DFT results

(0001) slab of AlN in the wurtzite structure between the SrO faces of shorted SrVO3(001) electrodes, 8 cation planes thick, cubic perovskite SrVO3 strained to fit the film, single domain, at the interface that the polarization points away from by r2SCAN+rVV10 (remark: not checked against measurements; an electrode reconstructed; an interface reacted) => N_contacts/A for N(film)–V(electrode) 1.3 per nm², closest N(film)···V(electrode) contact 1.63 Å, avg. contact length, film N to electrode V 1.63 Å, N_contacts/A for Al(film)–O(electrode) 4.0 per nm², closest Al(film)···O(electrode) contact 1.87 Å, avg. contact length, film Al to electrode O 1.87 Å